When Au3Rb2KSb2 (R-3m) is calculated with r2SCAN+D3(BJ), the ΔE$_{mix}$ vs. R$\bar{3}$m Rb$_3$Au$_3$Sb$_2$ and R$\bar{3}$m K$_3$Au$_3$Sb$_2$ is 20.01 meV/atom.